First-principles data

r2SCAN+rVV10 predicts that the Pt8GaAs(121) surface [P4/m] (remark: perhaps lowered by a distortion) has a surface energy of 1.37 J/m².
r2SCAN predicts that the Ca2MgMoO6(11-2) surface [P21/c] has a surface energy of 1.22 J/m².